First-principles data

formula  space group  system  functional  defect formation enthalpy ΔHf [eV]
orthorhombic Ni6PtCo2Fe3  #25  Fe_Pt^×, 48-atom cell, from the pure elements  SevenNet-0 (machine-learned potential)  0.22
cubic PdRb2H6  #225  H_i^×, 36-atom cell, from the pure elements  DFT-PBEsol  0.98